Y2NiGe6 (space group Amm2) by r²SCAN → formation energy -0.54 eV per atom